Relaxed structures from a DFT study of N on Si's site at the Si core of the basal 90° Shockley partial in SiC (P63mc)

They can include metastable forms and reference structures, such as a clean host or a free molecule. Learned potentials proposed many of the starting structures, and made any amorphous part.

The defect in the dipole's cell (C448NSi447, charge -1), relaxed in r2SCAN:
896
Lattice="19.5304 -20.1947 -1.4829 17.7455 20.1947 1.5496 0 0 12.3107" pbc="T T T"
C 7.008 -2.981 -0.082
Si 5.329 -2.254 -0.1
Si 31.908 -2.028 -0.072
C 19.116 -17.964 -0.017
Si 20.908 -17.344 -0.024
C 15.704 -15.405 0.011
C 20.99 -15.448 -0.002
Si 17.474 -14.793 0.008
Si 22.78 -14.827 0.002
C 17.505 -12.9 0.024
C 22.817 -12.921 0.026
Si 15.741 -12.27 0.028
Si 21.043 -12.286 0.026
Si 26.389 -12.314 0.046
C 10.426 -10.415 0.03
C 15.736 -10.391 0.042
C 21.051 -10.391 0.043
Si 13.962 -9.779 0.042
Si 19.27 -9.76 0.045
Si 24.616 -9.751 0.048
C 8.645 -7.954 0.008
C 29.967 -7.817 0.047
Si 10.417 -7.359 0.041
C 31.788 -5.278 0.012
Si 6.93 -4.854 -0.03
Si 28.163 -4.596 0.047
C 33.685 -2.75 -0.011
C 28.124 -2.664 0.043
C 26.397 -10.397 0.051
C 13.938 -7.9 0.056
C 19.246 -7.864 0.061
C 24.608 -7.837 0.06
Si 15.693 -7.259 0.064
Si 21.018 -7.233 0.063
Si 26.391 -7.184 0.06
C 10.409 -5.509 0.064
C 15.64 -5.375 0.085
C 20.962 -5.341 0.08
C 26.368 -5.272 0.071
Si 12.135 -4.82 0.086
Si 17.388 -4.728 0.087
Si 22.732 -4.697 0.083
C 12.081 -2.934 0.132
C 17.274 -2.835 0.107
C 22.618 -2.804 0.105
Si 15.48 -2.218 0.12
Si 20.795 -2.191 0.104
Si 26.244 -2.103 0.118
C 15.257 -0.333 0.147
C 20.587 -0.307 0.12
Si 18.779 0.322 0.118
Si 24.13 0.367 0.14
Si 10.318 -2.408 0.158
C 26.007 -0.219 0.205
Si 13.429 0.28 0.196
C 9.897 -0.574 0.454
C 8.309 -0.559 1.103
C 29.74 -0.192 1.326
Si 7.887 -2.393 1.444
C 2.93 -0.317 1.418
Si 4.757 0.292 1.37
C 4.942 2.184 1.435
Si 6.78 2.768 1.441
Si 18.259 -17.329 1.527
C 23.661 -15.471 1.537
C 18.338 -15.435 1.543
Si 20.116 -14.81 1.542
Si 7.763 -7.353 1.541
C 7.776 -5.497 1.524
C 4.432 -2.875 1.451
C 31.005 -2.73 1.522
Si 2.706 -2.212 1.455
Si 34.646 -2.163 1.526
Si 29.225 -2.042 1.495
C 34.866 -0.275 1.495
Si 36.678 0.339 1.506
Si 31.504 0.434 1.539
Si 28.194 3.01 1.531
C 6.823 4.676 1.496
C 12.205 9.786 1.549
Si 10.428 10.447 1.541
C 15.794 12.32 1.531
C 21.097 12.283 1.536
Si 17.578 12.941 1.529
Si 22.868 12.885 1.537
Si 12.23 13.005 1.519
C 17.636 14.832 1.508
C 22.904 14.762 1.514
Si 14.069 15.531 1.5
Si 19.426 15.457 1.503
C 19.547 17.353 1.474
Si 17.799 18.004 1.473
Si 14.841 -14.766 1.552
C 14.86 -12.884 1.564
C 20.155 -12.911 1.562
C 25.49 -12.946 1.578
Si 13.093 -12.267 1.571
Si 18.386 -12.28 1.566
Si 23.713 -12.296 1.57
C 13.088 -10.401 1.579
C 18.388 -10.391 1.582
C 23.723 -10.391 1.584
Si 11.311 -9.808 1.573
Si 16.612 -9.763 1.585
Si 21.94 -9.756 1.585
Si 27.29 -9.746 1.592
C 11.299 -7.946 1.581
C 16.585 -7.873 1.6
C 21.923 -7.852 1.6
C 27.293 -7.82 1.596
Si 13.051 -7.299 1.597
Si 18.348 -7.243 1.603
Si 23.702 -7.212 1.601
Si 29.079 -7.166 1.589
C 13.015 -5.425 1.621
C 18.29 -5.355 1.621
C 23.658 -5.314 1.616
C 29.092 -5.24 1.578
Si 9.538 -4.92 1.605
Si 14.749 -4.752 1.628
Si 20.049 -4.715 1.623
Si 25.438 -4.65 1.617
Si 30.923 -4.632 1.557
C 19.931 -2.823 1.64
C 25.344 -2.749 1.646
Si 18.125 -2.202 1.645
Si 23.494 -2.164 1.644
Si 21.451 0.335 1.65
C 10.513 2.086 1.649
C 15.943 2.204 1.645
C 21.268 2.226 1.627
C 31.621 2.325 1.578
C 26.459 2.377 1.625
Si 12.306 2.772 1.646
Si 17.708 2.838 1.631
Si 23.011 2.867 1.623
Si 33.389 2.904 1.552
C 12.24 4.675 1.603
C 17.619 4.728 1.605
C 22.933 4.752 1.598
C 28.19 4.865 1.554
Si 8.629 5.289 1.562
Si 14.023 5.336 1.6
Si 19.385 5.365 1.599
Si 24.68 5.411 1.583
Si 29.95 5.473 1.576
C 8.638 7.221 1.555
C 13.993 7.245 1.577
C 19.341 7.258 1.579
C 24.65 7.287 1.574
C 29.954 7.336 1.581
Si 12.205 7.872 1.568
Si 17.56 7.884 1.576
Si 22.875 7.886 1.576
Si 28.18 7.921 1.573
C 17.548 9.775 1.556
C 22.857 9.761 1.562
Si 15.773 10.418 1.551
Si 21.089 10.395 1.556
Si 26.395 10.377 1.569
C 9.555 -3.089 1.668
C 14.649 -2.859 1.658
Si 12.865 -2.26 1.68
C 17.924 -0.316 1.657
C 23.274 -0.282 1.668
Si 16.11 0.31 1.675
C 12.578 -0.377 1.762
Si 26.7 0.534 1.838
Si 10.705 0.186 1.893
Si 7.491 0.206 2.751
Si 28.877 0.555 2.788
C 5.62 -0.36 2.879
Si 6.93 -4.855 3.048
C 7.008 -2.981 2.996
Si 5.328 -2.254 2.978
C 32.281 -0.259 3.046
Si 2.069 0.322 2.966
C 7.688 2.105 2.97
C 2.247 2.214 2.992
Si 4.059 2.826 2.983
Si 5.932 5.332 3.037
C 20.283 14.809 3.047
C 14.959 14.864 3.04
Si 22.064 15.422 3.044
Si 16.764 15.479 3.041
C 16.878 17.375 3.015
C 19.114 -17.966 3.062
Si 20.906 -17.345 3.055
C 15.695 -15.418 3.084
C 20.989 -15.45 3.077
Si 17.467 -14.8 3.085
Si 22.779 -14.827 3.08
C 17.502 -12.905 3.101
C 22.816 -12.922 3.104
Si 15.738 -12.275 3.106
Si 21.043 -12.287 3.104
Si 26.39 -12.314 3.124
C 10.427 -10.418 3.108
C 15.736 -10.394 3.12
C 21.051 -10.391 3.12
C 26.398 -10.397 3.128
Si 13.962 -9.78 3.122
Si 19.271 -9.76 3.124
Si 24.618 -9.748 3.126
C 8.645 -7.956 3.086
C 13.938 -7.901 3.135
C 19.246 -7.863 3.139
C 24.612 -7.832 3.137
C 29.97 -7.823 3.128
Si 10.417 -7.36 3.12
Si 15.693 -7.259 3.142
Si 21.018 -7.232 3.141
Si 26.397 -7.177 3.137
C 10.409 -5.51 3.143
C 26.38 -5.256 3.145
C 31.805 -5.304 3.103
Si 28.18 -4.57 3.107
C 33.733 -2.801 3.079
C 28.172 -2.592 3.071
Si 31.966 -2.137 3.066
Si 34.06 0.357 3.056
C 34.227 2.249 3.081
C 29.032 2.401 3.055
Si 9.546 2.694 3.14
Si 30.784 2.97 3.096
C 9.531 4.628 3.119
C 14.939 4.713 3.145
C 20.283 4.735 3.14
C 25.555 4.823 3.13
C 30.818 4.839 3.106
Si 11.323 5.301 3.132
Si 16.713 5.357 3.139
Si 22.04 5.376 3.134
Si 27.31 5.458 3.1
C 11.312 7.224 3.109
C 16.672 7.256 3.117
C 22 7.263 3.117
C 27.298 7.322 3.11
Si 9.532 7.87 3.094
Si 14.885 7.881 3.112
Si 20.223 7.883 3.115
Si 25.523 7.904 3.113
C 9.536 9.792 3.081
C 14.879 9.781 3.092
C 20.207 9.767 3.098
C 25.51 9.767 3.107
Si 13.101 10.431 3.083
Si 18.436 10.408 3.092
Si 23.737 10.382 3.099
C 13.118 12.347 3.063
C 18.453 12.304 3.071
C 23.736 12.256 3.081
Si 20.23 12.921 3.07
Si 14.91 12.965 3.062
C 15.64 -5.375 3.163
C 20.962 -5.34 3.157
Si 12.135 -4.82 3.164
Si 17.388 -4.728 3.164
Si 22.732 -4.695 3.159
C 12.081 -2.934 3.21
C 17.274 -2.835 3.183
C 22.617 -2.801 3.177
Si 10.318 -2.409 3.236
Si 15.48 -2.218 3.197
Si 20.794 -2.189 3.178
Si 26.231 -2.077 3.184
C 15.257 -0.333 3.224
C 20.592 -0.304 3.185
Si 18.781 0.323 3.188
Si 24.075 0.365 3.236
C 13.249 2.173 3.197
C 18.614 2.215 3.171
C 23.881 2.254 3.171
Si 15.024 2.821 3.179
Si 20.369 2.848 3.163
Si 25.589 2.959 3.157
C 25.869 -0.221 3.323
Si 13.429 0.28 3.273
C 9.897 -0.574 3.532
C 8.309 -0.56 4.181
C 29.623 -0.189 4.388
Si 4.758 0.292 4.447
C 4.431 -2.876 4.529
Si 7.887 -2.393 4.522
Si 2.705 -2.212 4.534
C 2.931 -0.317 4.495
Si 31.416 0.394 4.535
C 4.942 2.183 4.513
Si 6.78 2.767 4.519
C 18.002 19.896 4.53
Si 18.246 -17.334 4.603
C 23.661 -15.471 4.614
C 18.332 -15.439 4.619
Si 14.837 -14.781 4.628
Si 20.112 -14.813 4.62
C 14.859 -12.895 4.641
C 20.152 -12.913 4.639
Si 13.093 -12.281 4.649
Si 18.383 -12.284 4.643
Si 23.713 -12.296 4.647
Si 7.764 -7.355 4.619
C 7.776 -5.498 4.602
C 29.086 -5.234 4.649
Si 30.919 -4.649 4.643
C 30.993 -2.754 4.61
Si 34.661 -2.175 4.62
Si 29.208 -2.045 4.576
C 34.893 -0.285 4.595
Si 36.687 0.335 4.598
C 31.595 2.285 4.612
Si 33.369 2.884 4.619
Si 28.18 3.01 4.612
C 6.823 4.676 4.574
C 28.186 4.862 4.631
Si 8.629 5.289 4.639
Si 29.953 5.453 4.647
C 8.638 7.221 4.632
Si 12.206 7.872 4.646
C 12.207 9.785 4.626
C 17.548 9.776 4.634
C 22.855 9.763 4.641
Si 10.429 10.444 4.62
Si 15.773 10.418 4.627
Si 21.088 10.396 4.634
Si 26.396 10.374 4.647
C 15.792 12.322 4.606
C 21.096 12.283 4.613
Si 17.577 12.94 4.606
Si 22.868 12.885 4.615
Si 12.236 12.989 4.604
C 17.634 14.832 4.584
C 22.904 14.762 4.592
Si 14.092 15.501 4.584
Si 19.425 15.456 4.581
C 19.546 17.353 4.55
Si 17.797 18.001 4.553
C 25.49 -12.946 4.656
C 13.087 -10.411 4.658
C 18.387 -10.394 4.659
C 23.724 -10.391 4.661
Si 11.312 -9.813 4.651
Si 16.612 -9.766 4.663
Si 21.94 -9.756 4.662
Si 27.29 -9.746 4.669
C 11.299 -7.949 4.659
C 16.585 -7.875 4.678
C 21.923 -7.852 4.677
C 27.292 -7.82 4.673
Si 13.051 -7.3 4.675
Si 18.348 -7.243 4.681
Si 23.702 -7.211 4.678
Si 29.076 -7.166 4.664
C 13.015 -5.425 4.699
C 18.29 -5.355 4.699
C 23.658 -5.313 4.692
Si 9.538 -4.92 4.683
Si 14.749 -4.752 4.706
Si 20.048 -4.714 4.699
Si 25.44 -4.648 4.691
C 9.555 -3.089 4.746
C 14.649 -2.859 4.735
C 19.929 -2.821 4.715
C 25.344 -2.751 4.714
Si 18.124 -2.201 4.721
Si 23.484 -2.161 4.719
C 17.925 -0.315 4.731
Si 21.424 0.336 4.732
C 10.513 2.086 4.727
C 15.943 2.204 4.721
C 21.255 2.227 4.707
C 26.44 2.383 4.701
Si 12.307 2.772 4.723
Si 17.708 2.838 4.708
Si 22.996 2.872 4.703
C 12.24 4.675 4.68
C 17.62 4.727 4.682
C 22.928 4.757 4.678
Si 14.024 5.336 4.678
Si 19.386 5.365 4.677
Si 24.672 5.426 4.666
C 13.994 7.244 4.654
C 19.342 7.258 4.657
C 24.646 7.296 4.655
C 29.956 7.323 4.656
Si 17.56 7.884 4.653
Si 22.872 7.89 4.654
Si 28.182 7.917 4.652
Si 12.866 -2.26 4.758
C 12.579 -0.377 4.84
C 23.219 -0.283 4.754
Si 16.111 0.31 4.751
Si 26.633 0.534 4.925
Si 10.706 0.186 4.97
Si 7.491 0.206 5.828
Si 28.83 0.532 5.911
C 5.62 -0.361 5.957
Si 2.073 0.321 6.046
C 7.688 2.105 6.048
C 19.107 -17.967 6.137
Si 20.9 -17.346 6.131
Si 6.93 -4.855 6.125
C 7.008 -2.981 6.074
C 28.153 -2.606 6.146
Si 5.328 -2.255 6.055
C 32.217 -0.253 6.06
Si 34.023 0.347 6.131
C 2.247 2.214 6.071
C 29.016 2.382 6.133
Si 4.058 2.825 6.061
Si 5.932 5.332 6.115
C 13.121 12.337 6.147
C 18.451 12.304 6.149
Si 20.228 12.921 6.148
Si 14.913 12.957 6.146
C 20.282 14.809 6.125
C 14.967 14.851 6.128
Si 22.063 15.422 6.122
Si 16.769 15.474 6.124
C 16.889 17.369 6.101
C 20.987 -15.45 6.154
C 15.692 -15.427 6.161
Si 17.462 -14.805 6.162
Si 22.777 -14.828 6.157
C 17.5 -12.909 6.178
C 22.816 -12.922 6.181
Si 15.736 -12.283 6.184
Si 21.041 -12.288 6.181
Si 26.389 -12.314 6.201
C 10.431 -10.426 6.187
C 15.735 -10.4 6.198
C 21.05 -10.392 6.197
C 26.397 -10.398 6.205
Si 13.962 -9.783 6.198
Si 19.27 -9.762 6.201
Si 24.617 -9.75 6.203
C 8.646 -7.958 6.164
C 13.939 -7.902 6.212
C 19.246 -7.865 6.216
C 24.609 -7.834 6.214
C 29.968 -7.825 6.203
Si 10.418 -7.361 6.197
Si 15.693 -7.259 6.219
Si 21.017 -7.233 6.218
Si 26.394 -7.181 6.214
C 10.409 -5.511 6.22
C 15.641 -5.375 6.24
C 20.96 -5.341 6.234
C 26.373 -5.264 6.22
C 31.803 -5.311 6.185
Si 12.135 -4.82 6.242
Si 17.388 -4.727 6.242
Si 22.729 -4.697 6.235
Si 28.171 -4.577 6.184
C 33.722 -2.8 6.162
Si 31.95 -2.131 6.153
C 34.21 2.243 6.151
C 23.868 2.256 6.247
Si 9.547 2.694 6.218
Si 20.364 2.85 6.244
Si 30.777 2.933 6.16
Si 25.573 2.971 6.232
C 9.531 4.628 6.196
C 14.939 4.713 6.223
C 20.281 4.736 6.22
C 25.551 4.831 6.207
C 30.817 4.811 6.177
Si 11.323 5.301 6.21
Si 16.714 5.356 6.217
Si 22.038 5.377 6.215
Si 27.311 5.455 6.18
C 11.313 7.225 6.187
C 16.673 7.255 6.195
C 21.999 7.264 6.197
C 27.3 7.318 6.189
Si 9.532 7.869 6.172
Si 14.886 7.88 6.19
Si 20.222 7.883 6.193
Si 25.524 7.903 6.194
C 9.536 9.789 6.159
C 14.881 9.78 6.17
C 20.206 9.767 6.176
C 25.511 9.766 6.187
Si 13.103 10.427 6.164
Si 18.435 10.408 6.17
Si 23.738 10.381 6.178
C 23.737 12.255 6.159
C 12.082 -2.934 6.287
C 17.276 -2.834 6.261
C 22.608 -2.804 6.251
Si 10.318 -2.409 6.313
Si 15.481 -2.218 6.275
Si 20.788 -2.188 6.255
Si 26.213 -2.085 6.256
C 15.259 -0.332 6.301
C 20.573 -0.304 6.268
Si 18.772 0.323 6.269
Si 24.032 0.362 6.309
C 13.249 2.173 6.275
C 18.61 2.216 6.251
Si 15.024 2.821 6.257
C 25.808 -0.234 6.389
Si 13.43 0.28 6.351
C 9.897 -0.575 6.61
C 8.309 -0.56 7.258
C 29.61 -0.222 7.498
Si 4.758 0.292 7.526
C 4.433 -2.876 7.607
Si 7.887 -2.393 7.599
Si 2.707 -2.212 7.612
C 2.934 -0.318 7.575
Si 31.423 0.359 7.638
C 4.943 2.183 7.59
Si 6.78 2.767 7.597
C 19.547 17.351 7.631
Si 17.799 18.002 7.638
C 18.015 19.895 7.612
Si 18.236 -17.338 7.678
C 23.661 -15.471 7.691
C 18.329 -15.442 7.697
Si 14.834 -14.799 7.709
Si 20.11 -14.814 7.697
C 14.857 -12.906 7.721
C 20.152 -12.913 7.716
C 25.49 -12.946 7.733
Si 13.095 -12.281 7.723
Si 18.382 -12.286 7.72
Si 23.713 -12.297 7.724
C 13.088 -10.411 7.733
C 18.387 -10.395 7.736
C 23.723 -10.392 7.738
Si 11.314 -9.813 7.728
Si 16.612 -9.766 7.738
Si 21.939 -9.757 7.739
Si 27.289 -9.748 7.747
C 11.3 -7.949 7.736
Si 7.764 -7.355 7.696
Si 29.073 -7.17 7.739
C 7.776 -5.498 7.679
C 29.079 -5.248 7.723
Si 30.91 -4.644 7.72
C 30.971 -2.762 7.688
Si 34.636 -2.159 7.709
Si 29.192 -2.072 7.658
C 34.886 -0.275 7.667
Si 36.675 0.335 7.668
C 31.593 2.261 7.677
Si 33.358 2.872 7.696
Si 28.177 3.002 7.689
C 6.824 4.676 7.652
C 28.188 4.853 7.712
Si 8.629 5.289 7.717
Si 29.964 5.415 7.734
C 8.638 7.22 7.71
C 13.994 7.244 7.732
C 19.341 7.258 7.735
C 24.647 7.29 7.737
C 29.962 7.297 7.738
Si 12.206 7.872 7.724
Si 17.56 7.884 7.731
Si 22.873 7.888 7.734
Si 28.187 7.906 7.731
C 12.206 9.785 7.706
C 17.548 9.775 7.712
C 22.856 9.761 7.719
Si 10.428 10.443 7.697
Si 15.773 10.417 7.707
Si 21.088 10.396 7.712
Si 26.399 10.371 7.725
C 15.793 12.319 7.689
C 21.096 12.283 7.691
Si 17.577 12.94 7.686
Si 22.868 12.885 7.693
Si 12.236 12.986 7.684
C 17.635 14.831 7.667
C 22.904 14.762 7.669
Si 14.087 15.501 7.667
Si 19.426 15.456 7.661
C 16.585 -7.875 7.755
C 21.92 -7.855 7.754
C 27.289 -7.824 7.75
Si 13.051 -7.3 7.752
Si 18.348 -7.243 7.758
Si 23.698 -7.216 7.756
C 13.016 -5.425 7.777
C 18.29 -5.355 7.776
C 23.65 -5.32 7.768
Si 9.538 -4.92 7.76
Si 14.749 -4.752 7.784
Si 20.049 -4.714 7.778
Si 25.429 -4.66 7.764
C 9.555 -3.089 7.823
C 14.65 -2.858 7.813
C 19.931 -2.821 7.796
C 25.317 -2.767 7.777
Si 12.866 -2.26 7.835
Si 18.125 -2.201 7.801
Si 23.47 -2.163 7.792
C 17.924 -0.315 7.814
C 23.196 -0.285 7.834
Si 16.11 0.31 7.832
Si 21.412 0.335 7.812
C 10.513 2.086 7.804
C 15.943 2.204 7.801
C 21.254 2.227 7.788
C 26.426 2.396 7.763
Si 12.307 2.772 7.801
Si 17.707 2.838 7.788
Si 22.997 2.871 7.785
C 12.24 4.675 7.758
C 17.619 4.727 7.761
C 22.928 4.756 7.759
Si 14.024 5.336 7.756
Si 19.385 5.365 7.756
Si 24.675 5.417 7.752
C 12.579 -0.376 7.917
Si 26.583 0.541 7.94
Si 10.706 0.186 8.048
Si 7.491 0.206 8.906
Si 28.727 0.538 8.931
C 5.621 -0.361 9.036
Si 5.329 -2.254 9.133
C 32.257 -0.292 9.056
Si 2.07 0.321 9.121
C 7.688 2.105 9.126
C 2.246 2.214 9.146
Si 4.057 2.825 9.137
C 19.111 -17.964 9.211
Si 20.903 -17.345 9.206
C 15.684 -15.436 9.247
C 20.989 -15.449 9.23
Si 17.462 -14.809 9.239
Si 22.778 -14.828 9.234
C 8.646 -7.956 9.241
Si 6.93 -4.855 9.203
C 7.008 -2.981 9.151
C 28.096 -2.662 9.195
Si 31.925 -2.044 9.217
Si 33.954 0.338 9.2
C 34.2 2.241 9.234
C 29.023 2.356 9.208
Si 5.932 5.332 9.192
Si 9.532 7.869 9.25
C 9.536 9.791 9.237
C 14.879 9.781 9.249
Si 13.101 10.431 9.245
Si 18.436 10.408 9.248
C 13.117 12.345 9.231
C 18.453 12.304 9.228
C 23.737 12.255 9.236
Si 20.229 12.92 9.226
Si 14.91 12.962 9.226
C 20.283 14.809 9.204
C 14.961 14.854 9.211
Si 22.064 15.422 9.2
Si 16.762 15.48 9.203
C 16.877 17.374 9.18
C 17.499 -12.911 9.256
C 22.816 -12.922 9.258
Si 15.738 -12.277 9.258
Si 21.042 -12.287 9.258
Si 26.389 -12.314 9.279
C 10.429 -10.422 9.263
C 15.736 -10.396 9.272
C 21.05 -10.392 9.275
C 26.397 -10.399 9.283
Si 13.962 -9.781 9.274
Si 19.27 -9.761 9.277
Si 24.615 -9.752 9.281
C 13.938 -7.901 9.289
C 19.246 -7.864 9.294
C 24.605 -7.839 9.292
C 29.965 -7.82 9.283
Si 10.418 -7.36 9.274
Si 15.693 -7.259 9.296
Si 21.017 -7.233 9.296
Si 26.387 -7.187 9.291
C 10.409 -5.51 9.297
C 15.641 -5.375 9.318
C 20.961 -5.341 9.313
C 26.359 -5.275 9.297
C 31.787 -5.282 9.275
Si 12.135 -4.82 9.319
Si 17.389 -4.727 9.32
Si 22.731 -4.697 9.315
Si 28.15 -4.597 9.25
C 17.275 -2.834 9.34
C 22.616 -2.803 9.338
C 33.703 -2.799 9.253
Si 20.792 -2.189 9.338
Si 26.186 -2.106 9.306
C 18.611 2.215 9.331
C 23.879 2.251 9.328
Si 9.547 2.694 9.295
Si 15.024 2.821 9.335
Si 20.366 2.848 9.324
Si 30.801 2.829 9.263
Si 25.598 2.939 9.318
C 9.531 4.628 9.274
C 14.939 4.713 9.301
C 20.281 4.735 9.299
C 25.559 4.809 9.295
C 30.829 4.751 9.28
Si 11.323 5.301 9.287
Si 16.713 5.357 9.295
Si 22.038 5.376 9.295
Si 27.313 5.448 9.259
C 11.312 7.224 9.265
C 16.672 7.256 9.273
C 21.998 7.263 9.275
C 27.299 7.313 9.266
Si 14.885 7.881 9.268
Si 20.222 7.883 9.272
Si 25.525 7.902 9.272
C 20.206 9.767 9.253
C 25.512 9.765 9.264
Si 23.738 10.38 9.255
C 12.082 -2.934 9.365
Si 10.318 -2.409 9.391
Si 15.48 -2.218 9.353
C 15.258 -0.332 9.38
C 20.581 -0.305 9.357
C 25.789 -0.251 9.424
Si 13.43 0.28 9.429
Si 18.775 0.322 9.353
Si 24.034 0.356 9.376
C 13.249 2.173 9.353
C 9.897 -0.575 9.687
C 8.309 -0.56 10.336
Si 4.757 0.292 10.603
C 4.433 -2.876 10.684
Si 7.887 -2.393 10.677
Si 2.706 -2.212 10.688
C 2.932 -0.317 10.651
C 34.88 -0.271 10.729
C 28.546 -0.184 10.67
Si 36.674 0.338 10.737
C 4.942 2.184 10.667
Si 6.78 2.767 10.674
C 6.823 4.676 10.729
C 17.634 14.832 10.744
C 22.905 14.762 10.747
Si 14.078 15.517 10.748
Si 19.425 15.456 10.738
C 19.547 17.352 10.708
Si 17.797 18.003 10.71
C 18.01 19.896 10.686
Si 18.265 -17.323 10.757
C 23.661 -15.471 10.769
C 18.339 -15.432 10.775
Si 14.846 -14.762 10.788
Si 20.117 -14.809 10.773
C 14.865 -12.882 10.798
C 20.155 -12.91 10.794
C 25.49 -12.946 10.811
Si 13.094 -12.274 10.798
Si 18.385 -12.283 10.796
Si 23.713 -12.297 10.802
C 13.087 -10.406 10.809
C 18.387 -10.393 10.813
C 23.722 -10.393 10.817
Si 11.312 -9.81 10.805
Si 16.612 -9.765 10.815
Si 21.939 -9.757 10.817
Si 27.289 -9.746 10.825
C 11.299 -7.947 10.814
C 16.585 -7.874 10.832
C 21.921 -7.853 10.832
C 27.288 -7.822 10.828
Si 7.764 -7.354 10.773
Si 13.051 -7.299 10.829
Si 18.348 -7.243 10.836
Si 23.7 -7.215 10.834
Si 29.071 -7.162 10.818
C 7.776 -5.497 10.757
C 23.655 -5.317 10.849
C 29.064 -5.233 10.805
Si 9.539 -4.919 10.837
Si 25.437 -4.656 10.85
Si 30.87 -4.58 10.795
C 30.863 -2.624 10.757
Si 34.646 -2.155 10.761
Si 28.957 -2.04 10.753
C 26.499 2.296 10.84
Si 33.372 2.856 10.791
Si 28.205 2.991 10.769
C 12.24 4.675 10.836
C 17.619 4.728 10.839
C 22.93 4.753 10.836
C 28.191 4.848 10.787
Si 8.629 5.289 10.794
Si 14.023 5.336 10.834
Si 19.385 5.365 10.834
Si 24.677 5.415 10.826
Si 29.96 5.436 10.797
C 8.638 7.221 10.788
C 13.993 7.245 10.81
C 19.341 7.258 10.813
C 24.648 7.289 10.813
C 29.958 7.312 10.805
Si 12.205 7.872 10.802
Si 17.559 7.884 10.809
Si 22.874 7.887 10.811
Si 28.184 7.912 10.805
C 12.205 9.785 10.784
C 17.548 9.776 10.79
C 22.857 9.761 10.796
Si 10.427 10.446 10.776
Si 15.773 10.419 10.785
Si 21.089 10.396 10.789
Si 26.398 10.374 10.802
C 15.793 12.321 10.768
C 21.097 12.282 10.769
Si 17.577 12.941 10.764
Si 22.868 12.885 10.77
Si 12.228 13.004 10.769
C 13.016 -5.425 10.854
C 18.29 -5.355 10.854
Si 14.749 -4.752 10.861
Si 20.049 -4.715 10.856
C 9.555 -3.089 10.901
C 14.649 -2.859 10.891
C 19.931 -2.822 10.875
C 25.346 -2.754 10.878
Si 12.866 -2.26 10.913
Si 18.125 -2.202 10.88
Si 23.489 -2.165 10.88
C 17.924 -0.316 10.894
C 23.241 -0.286 10.926
Si 16.11 0.31 10.91
Si 21.436 0.334 10.9
Si 26.722 0.406 10.907
C 10.513 2.086 10.882
C 15.943 2.203 10.878
C 21.262 2.225 10.867
C 31.601 2.209 10.902
Si 12.307 2.772 10.879
Si 17.707 2.838 10.866
Si 23.005 2.867 10.861
C 12.578 -0.377 10.995
Si 10.706 0.186 11.126
N 31.238 0.815 11.447
Si 7.491 0.206 11.984
Si 29.55 0.653 11.985
C 5.62 -0.36 12.113
C 32.214 -0.079 12.218
Si 2.069 0.323 12.198
Si 34.039 0.392 12.247
C 7.688 2.105 12.203
C 2.246 2.215 12.223
Si 4.058 2.826 12.215
C 34.24 2.265 12.321
C 29.055 2.414 12.296
Si 5.932 5.332 12.27
Si 27.316 5.452 12.331
C 11.312 7.224 12.343
C 27.3 7.318 12.341
Si 9.531 7.87 12.327
Si 14.885 7.881 12.346
Si 20.222 7.883 12.349
Si 25.526 7.903 12.346
C 9.535 9.792 12.315
C 14.879 9.781 12.326
C 20.207 9.767 12.331
C 25.511 9.767 12.341
Si 13.101 10.431 12.319
Si 18.436 10.408 12.325
Si 23.738 10.381 12.332
C 13.119 12.344 12.303
C 18.453 12.304 12.305
C 23.737 12.255 12.314
Si 20.23 12.92 12.303
Si 14.911 12.966 12.304
C 20.284 14.809 12.281
C 14.96 14.861 12.288
Si 22.064 15.422 12.277
Si 16.763 15.481 12.278
C 16.88 17.376 12.256
C 13.249 2.172 12.43
C 18.614 2.215 12.407
C 23.9 2.25 12.397
Si 9.546 2.694 12.373
Si 15.023 2.821 12.412
Si 20.369 2.848 12.4
Si 25.62 2.923 12.376
Si 30.805 3.022 12.371
C 9.531 4.628 12.352
C 14.939 4.713 12.378
C 20.282 4.735 12.376
C 25.568 4.799 12.354
C 30.822 4.87 12.354
Si 11.323 5.301 12.365
Si 16.713 5.357 12.373
Si 22.039 5.375 12.37
C 16.672 7.256 12.351
C 21.999 7.262 12.352
C 18.005 19.899 13.761
